Simulation summary

DFT-r2SCAN gives a (100)-oriented surface of tetragonal AuRh2Y2 in P4/mbm (d_slab = 10.7 Å) an E_surf of 1.52 J/m2.

DFT-PBEsol predicts that a (11-20)-oriented surface of trigonal AlGeP in P3m1 (d_slab = 5.9 Å) has an E_surf of 1.03 J/m2.

DFT-r2SCAN gives the (100) surface of Sn3Si6C in Imm2 (7.8 Å film) an E_surf of 0.86 J/m2.

DFT-HSE06 gives the (110) surface of TaCu in P4/nmm (7.9 Å film) (remark: doubtful: it includes the strain energy of another functional's geometry) an E_surf of 2.21 J/m2.

DFT-HSE06 predicts that a (11-20)-oriented surface of hexagonal Br3CsNi in P63/mmc (d_slab = 14.8 Å) has an E_surf of 0.14 J/m2.

DFT-HSE06 gives a (110)-oriented surface of tetragonal CuNi2Ti in P4/mmm (d_slab = 6.4 Å) (remark: doubtful: it includes the strain energy of another functional's geometry) an E_surf of 1.84 J/m2.

DFT-r2SCAN predicts that a (001)-oriented surface of scheelite-type O4ScV (d_slab = 7.9 Å) has an E_surf of 0.70 J/m2.

DFT-HSE06 gives a (10-10)-oriented surface of rhombohedral Cd2HgO3 in R-3m (d_slab = 4.9 Å) (remark: doubtful: it includes the strain energy of another functional's geometry) an E_surf of 1.07 J/m2.